Q: What does scalar-relativistic Hartree-Fock give for an isolated pair of neutral O and Cs atoms (lowest electronic state found, relative to the separate atoms) (remark: not checked against measurements)?
A: The potential energy of interaction with the atoms 0.5 Å apart is 877.0 eV, the potential energy of interaction with the atoms 0.6 Å apart is 504.2 eV, the potential energy of interaction with the atoms 0.7 Å apart is 310.0 eV, the potential energy of interaction with the atoms 0.8 Å apart is 196.8 eV, the potential energy of interaction with the atoms 0.9 Å apart is 123.0 eV and the potential energy of interaction with the atoms 1 Å apart is 75.07 eV.

Task: estimate the scalar-relativistic Hartree-Fock result for the isolated neutral Cd–Hg diatomic system (lowest state found, E(AB) − E(A) − E(B)) (remark: not checked against measurements).
Answer: potential energy of interaction with the atoms 0.4 Å apart 8453.8 eV, potential energy of interaction with the atoms 0.45 Å apart 5900.9 eV, potential energy of interaction with the atoms 0.5 Å apart 4257.0 eV, potential energy of interaction with the atoms 0.6 Å apart 2379.3 eV, potential energy of interaction with the atoms 0.7 Å apart 1377.7 eV and potential energy of interaction with the atoms 0.8 Å apart 819.5 eV

Q: What does scalar-relativistic MP2 give for the isolated neutral B–Au diatomic system (lowest state found, E(AB) − E(A) − E(B)) (remark: not checked against measurements)?
A: The potential energy of interaction with the atoms 0.5 Å apart is 632.2 eV, the potential energy of interaction with the atoms 0.6 Å apart is 361.6 eV, the potential energy of interaction with the atoms 0.7 Å apart is 211.5 eV, the potential energy of interaction with the atoms 0.8 Å apart is 122.7 eV, the potential energy of interaction with the atoms 0.9 Å apart is 71.57 eV and the potential energy of interaction with the atoms 1 Å apart is 41.61 eV.

Q: What does scalar-relativistic ωB97M-V give for an isolated pair of neutral Ir and Bi atoms (lowest electronic state found, relative to the separate atoms) (remark: not checked against measurements)?
A: The potential energy of interaction with the atoms 1 Å apart is 386.9 eV and the potential energy of interaction with the atoms 1.1 Å apart is 248.1 eV.

Q: What does scalar-relativistic Hartree-Fock give for the isolated neutral H–Ag diatomic system (lowest state found, E(AB) − E(A) − E(B)) (remark: not checked against measurements)?
A: The potential energy of interaction with the atoms 0.25 Å apart is 617.5 eV, the potential energy of interaction with the atoms 0.3 Å apart is 421.9 eV, the potential energy of interaction with the atoms 0.35 Å apart is 294.1 eV, the potential energy of interaction with the atoms 0.4 Å apart is 207.5 eV, the potential energy of interaction with the atoms 0.45 Å apart is 148.0 eV and the potential energy of interaction with the atoms 0.5 Å apart is 106.8 eV.

Q: What does scalar-relativistic LDA give for the isolated neutral H–K diatomic system (lowest state found, E(AB) − E(A) − E(B)) (remark: not checked against measurements)?
A: The potential energy of interaction with the atoms 0.25 Å apart is 334.3 eV, the potential energy of interaction with the atoms 0.3 Å apart is 237.8 eV, the potential energy of interaction with the atoms 0.35 Å apart is 173.1 eV, the potential energy of interaction with the atoms 0.4 Å apart is 127.6 eV, the potential energy of interaction with the atoms 0.45 Å apart is 95.03 eV and the potential energy of interaction with the atoms 0.5 Å apart is 71.52 eV.

Task: estimate the scalar-relativistic LDA result for an isolated pair of neutral Al and Ti atoms (lowest electronic state found, relative to the separate atoms) (remark: not checked against measurements).
Answer: potential energy of interaction with the atoms 1.6 Å apart 3.861 eV, potential energy of interaction with the atoms 1.8 Å apart 0.758 eV, potential energy of interaction with the atoms 2 Å apart -1.055 eV and potential energy of interaction with the atoms 2.2 Å apart -2.042 eV

Q: What does scalar-relativistic CCSD(T) give for the isolated neutral Cu–Kr diatomic system (lowest state found, E(AB) − E(A) − E(B)) (remark: not checked against measurements)?
A: The potential energy of interaction with the atoms 0.8 Å apart is 305.4 eV, the potential energy of interaction with the atoms 0.9 Å apart is 178.9 eV, the potential energy of interaction with the atoms 1 Å apart is 109.3 eV, the potential energy of interaction with the atoms 1.1 Å apart is 68.93 eV, the potential energy of interaction with the atoms 1.2 Å apart is 44.23 eV and the potential energy of interaction with the atoms 1.3 Å apart is 28.53 eV.